crystal  symmetry  theory  result
HfPdS₂  Pnma, No. 62  HSE  calculated least direct gap 1.61 eV; calculated band gap with spin-orbit coupling 1.38 eV
FeCo3AlSi  Immm  GGA-PBE  density 7.05 g/cm³; energy above competing phases 4 meV/atom; cohesive energy 5.10 eV/atom; states at Fermi level 0.24 per eV per atom